With harmonic transition-state theory on RPBE//rev-vdW-DF2, we obtain for conversion of the ring species cyclo[C(CCHO)CCHCHCH]* to cyclo[C(CCO)CCHCHCH]* with release of H* onto Rh(211) a log10 of the forward rate coefficient in s⁻¹ at 200 °C of 7.0, a log10 of the forward rate coefficient in s⁻¹ at 300 °C of 8.1, a log10 of the forward rate coefficient in s⁻¹ at 400 °C of 9.0 and a lg(k$_{rev}$/s⁻¹) at 300 °C, site-normalised, unit coverages of 4.5. Calculations on the surface reaction MoOCl$_4$(ads) + Zn(ads) → MoOCl$_3$(ads) + ZnCl(ads) on Mo(110) with harmonic transition-state theory on r2SCAN+rVV10//rev-vdW-DF2 (remark: the same calculation in rev-vdW-DF2 missed its lab check on barriers; only an estimate, as no saddle converged) yield a log10 of the forward rate coefficient in s⁻¹ per surface site at 200 °C, for unit coverages of the reactants of 11.7, a log10 of the forward rate coefficient in s⁻¹ per surface site at 300 °C, for unit coverages of the reactants of 11.8, a log10 of the forward rate coefficient in s⁻¹ per surface site at 400 °C, for unit coverages of the reactants of 11.9 and a lg(k$_{rev}$/s⁻¹) at 300 °C, site-normalised, unit coverages of 7.6. With harmonic transition-state theory on r2SCAN+rVV10//rev-vdW-DF2, we obtain for the reaction Ru(C2H4)Cp(CO)2* → RuCp(CO)2* + C2H4* on Ru(10-15) (remark: the same calculation in rev-vdW-DF2 missed its lab check on barriers; the saddle is mainly another motion than the bond's breaking) a log10 of the forward rate coefficient in s⁻¹ at 200 °C of 11.7, a log10 of the forward rate coefficient in s⁻¹ at 300 °C of 11.9, a log10 of the forward rate coefficient in s⁻¹ at 400 °C of 12.1 and a lg(k$_{rev}$/s⁻¹) at 300 °C, site-normalised, unit coverages of 4.9. Calculations on the reaction Al(C2H5)2* → Al(C2H5)* + C2H5* on Al/Ir-terminated IrAl(110) with harmonic transition-state theory on rev-vdW-DF2 (remark: this method missed its lab check on barriers) yield a log10 of the forward rate coefficient in s⁻¹ at 200 °C of 9.4, a log10 of the forward rate coefficient in s⁻¹ at 300 °C of 10.0, a log10 of the forward rate coefficient in s⁻¹ at 400 °C of 10.5 and a lg(k$_{rev}$/s⁻¹) at 300 °C, site-normalised, unit coverages of 5.8. With harmonic transition-state theory on rev-vdW-DF2, we obtain for the reaction CC(CF3)O* → CF3CO* + C* on Ir(111) (remark: this method missed its lab check on barriers) a log10 of the forward rate coefficient in s⁻¹ at 200 °C of 6.4, a log10 of the forward rate coefficient in s⁻¹ at 300 °C of 7.6, a log10 of the forward rate coefficient in s⁻¹ at 400 °C of 8.4 and a lg(k$_{rev}$/s⁻¹) at 300 °C, site-normalised, unit coverages of 6.3. With harmonic transition-state theory on rev-vdW-DF2, we obtain for the elementary step C$_2$H$_6$* + * → C$_2$H$_5$* + H* on tetragonal MoSi$_2$(112) with Si termination (remark: this method missed its lab check on barriers) a log10 of the forward rate coefficient in s⁻¹ at 200 °C of -1.5, a log10 of the forward rate coefficient in s⁻¹ at 300 °C of 0.7, a log10 of the forward rate coefficient in s⁻¹ at 400 °C of 2.3, a lg(k$_{rev}$/s⁻¹) at 300 °C, site-normalised, unit coverages of -4.9 and a log10 of the reactive uptake coefficient per gas-surface collision at T = 300 °C of -11.3. Calculations on the elementary step CHOH* + * → CH* + OH* on Al-terminated RuAl(100) with harmonic transition-state theory on rev-vdW-DF2 (remark: this method missed its lab check on barriers) yield a log10 of the forward rate coefficient in s⁻¹ at 200 °C of 12.9, a log10 of the forward rate coefficient in s⁻¹ at 300 °C of 12.9, a log10 of the forward rate coefficient in s⁻¹ at 400 °C of 12.9 and a lg(k$_{rev}$/s⁻¹) at 300 °C, site-normalised, unit coverages of -0.4.